First-principles data

Q: What does LC-ωPBE-D3(BJ)/SMD//B3LYP-D4 give for the splitting of SiF3-OSiH3 (model cluster for SiO2) at its Si–O bond by the OH⁻ anion together with the N(CH3)4⁺ cation in aqueous medium (3 extra explicit H2O, [preassociated etchant] = 1 M, associative mechanism) (remark: this method missed its lab check)?
A: The Gibbs energy of the fourth transition state relative to the separated reactants (Si-O breaks, 25 °C) is -18.8 kJ/mol and the Gibbs energy of the product complex relative to the separated reactants (25 °C) is -74.8 kJ/mol.

Q: What does HSE06 ΔSCF on r2SCAN+rVV10 geometries give for a C atom (in C5H9N2, which has no bond to the surface; bonded to H and 2 N) of reacted 1,3-dimethylimidazol-2-ylidene (turned into C5H9N2 (with H from the slab, with no bond to the surface)) on amorphous SiO2 surface at a coverage of 4.1 OH per nm² (surface coverage 0.69 nm⁻²) (remark: its lab check passed, but had no case like this; one small patch, and a learned potential made the glass; the surface is metastable, as it has a lower form; other products may be lower)?
A: The core-level C 1s binding energy (from the vacuum level of the adsorbate-free surface, calibrated to one measured line) is 293.17 eV.

Task: estimate the r2SCAN ΔSCF on r2SCAN+rVV10 geometries result for a C atom (in C8H24N4Ta; bonded to 3 H and N; one of 8 alike) of reacted Ta(NMe2)5 (split into C8H24N4Ta (on Mo) and C2H6N (on Mo)) on uncovered (110) face of molybdenum (surface coverage 0.89 nm⁻²) (remark: not checked against measurements; other products may be lower; the hole is probably overscreened in this small cell; a charge-transfer final state, so the main line may lie higher).
Answer: core-level C 1s binding-energy shift (relative to C bonded to 3 H and N in gaseous Ta(NMe2)5, after adding the adsorbate-free surface's work function) -0.19 eV and final-state (screening) part of the C 1s shift (relative to C bonded to 3 H and N in gaseous Ta(NMe2)5, after adding the adsorbate-free surface's work function) -1.52 eV

Task: estimate the binary-encounter-Bethe (BEB) theory on Hartree-Fock orbitals with an ωB97M-V threshold result for gaseous MoH2F2 (name: difluorodihydridomolybdenum) (remark: not checked against measurements; Hartree-Fock's electronic state may differ from DFT's; a ground state's spin is unsure).
Answer: peak total electron-impact ionization cross section 6.80 Å² and electron energy at the peak of the ionization cross section 97 eV

Task: estimate the rev-vdW-DF2 with HSE06 band edges result for a Bi substitutional on Sn (Bi_Sn) in tetragonal SnO (each chemical potential set to the energy per atom of the pure element) (remark: an unsure finite-size correction; not checked against measurements).
Answer: formation energy with Fermi level in mid gap 1.30 eV and most stable charge with Fermi level in mid gap 1 e

Q: What does HSE06 on r2SCAN+rVV10 geometries give for tetragonal (P42/nmc) ZrO2 with La on 6.25% of the cation sites and Nb on 6.25% of the cation sites (stress-free, one quasi-random Zr28La2Nb2O64 cell) (remark: the same calculation in r2SCAN+rVV10 missed its lab check)?
A: The energy relative to the polar Pca21 phase is 5.4 meV per formula unit.

Q: What does ωB97X-D3(BJ) give for gaseous ZrCpMe (name: (cyclopentadienyl)(methyl)zirconium)?
A: The Hirshfeld charge on the Zr atom is 0.40 e, the Hirshfeld charge on the cyclopentadienyl ligand is -0.11 e, the Hirshfeld charge on the methyl ligand is -0.28 e, the Hirshfeld spin population on the Zr atom is 1.73, the Hirshfeld spin population on the cyclopentadienyl ligand is 0.23 and the Hirshfeld spin population on the methyl ligand is 0.04.

Task: estimate the ωB97X-D3(BJ) result for the reactant complex of the gas-phase reaction CH3CH2SH + Si(O)(OSiH3)3 → CH2CH2SH + Si(OH)(OSiH3)3 (doublet; second reactant: a molecular model of a non-bridging oxygen, which is an Si-O radical; surface modeled: silica).
Answer: entropy at 298 K and 1 bar relative to the separated reactants -204.5 J/(mol K), S-O distance (additional bond between the two reactants) 2.23 Å, S-O Mayer bond order (additional bond between the two reactants) 0.43, total Hirshfeld charge on the first reactant's atoms 0.40 e and net spin population on the first reactant's atoms 0.50

Q: What does DFT-PBEsol give for a Nb substitutional on Sn (Nb_Sn) in rutile SnO2 (in the q = +1 charge state)?
A: The distance from Nb to O (the 4 nearest O) is 1.99 Å, the stretching force constant between Nb and O (the 4 nearest O) is 6.3 eV/Å², the distance from Nb to O (the 5th to 6th nearest O) is 2.01 Å and the stretching force constant between Nb and O (the 5th to 6th nearest O) is 4.7 eV/Å².

Q: What does r2SCAN on r2SCAN+rVV10 geometries give for a surface O atom (bonded to H and 2 Zn; 1.7 Å below the adsorbate-free surface's top heavy atom) beside reacted HCOOH (split into CHO2 (on Zn) and H (on O)) on fluorinated wurtzite ZnO(10-10), with 11.9 F per nm² (surface coverage 0.75 nm⁻²) (remark: the surface is metastable, as it has a lower form; other products may be lower)?
A: The Bader charge of O (ground state) is -1.28 e and the Bader charge of O (with the core hole, counting its charge) is -0.84 e.

Task: estimate the ωB97M-V//ωB97X-D3(BJ) result for dissociative electron attachment to gas-phase CF3CF2CHF2 forming CHF2⁻ and C2F5 (parent molecule: 1,1,1,2,2,3,3-heptafluoropropane) (remark: not checked against measurements).
Answer: thermochemical threshold energy at 0 K 3.18 eV

Q: What does a collision-limit estimate on PBE0-D3(BJ) give for the gas-phase reaction SbCl2(SMe) → SbCl2 + SMe (remark: not checked against measurements)?
A: The log10 of an upper bound on the high-pressure rate constant in s⁻¹ (200 °C) is -8.4, the log10 of an upper bound on the high-pressure rate constant in s⁻¹ (300 °C) is -3.7 and the log10 of an upper bound on the high-pressure rate constant in s⁻¹ (400 °C) is -0.4.